When NiHfSi2 (Pmn21, No. 31) is calculated with PET-OMat-S (machine-learned potential), the enthalpy of formation is -0.5 eV atom⁻¹.
When a neutral silicon vacancy defect (Vac_Si) in MgCaSi (Pnma, No. 62) (24 atoms per supercell, pure elements as reference) is calculated with GGA-PBEsol, the formation enthalpy is 2.2 eV.
When a two-dimensional crystal of CdCl2 (R-3m, No. 166) (2 layers thick) is calculated with vdW-DF-cx (remark: doubtful), the directionally averaged hole effective mass (harmonic mean) is 1.155 m_0.
When the (110) surface of zinc-blende CdSe (F-43m) (4.4 Å film) is calculated with SevenNet-l3i5 (machine-learned potential), the surface formation energy is 0.2 J/m2.
We ran GGA-PBEsol on the hexagonal close-packed Lu (0001) surface (d_slab = 5.5 Å) (remark: doubtful: it includes the strain energy of another functional's geometry) and found that its surface formation energy is 1.2 J/m2.
We ran EAM (force field) on the PtCo2Fe (110) surface (Pmmm, No. 47) (d_slab = 4.2 Å) and found that its surface formation energy is 2.3 J/m2.
We ran GGA-PBE on a neutral oxygen vacancy defect (Vac_O) (next to 2 Cd and 4 Mg) in ordered Mg0.4Cd0.6O (C2/m, No. 12) (30 atoms per supercell, pure elements as reference) and found that its formation enthalpy is 3.9 eV.
When ordered Hf0.2Ti0.8N (Immm, No. 71) is calculated with GGA-PBE, the enthalpy of formation is -1.7 eV atom⁻¹.
When WTaO4 (Cmmm, No. 65) is calculated with GGA-PBEsol, the volume is 11 Å³ per atom.
When the zinc-blende Sn0.5Ge0.5 (110) surface (hydrogen-terminated film, 8.6 Å thick) is calculated with PBE+D3(BJ), the conduction band minimum below the vacuum level is 3.8 eV.
When the CuZrSiAs (100) surface (P4/nmm, No. 129) (d_slab = 3.6 Å) is calculated with DFT-LDA, the surface formation energy is 1.8 J/m2.
We ran r2SCAN+rVV10+SOC on SnNbHfS6 (P3m1, No. 156) and found that its N(E) within ~0.4 eV of EF is 0.237 states/eV per atom.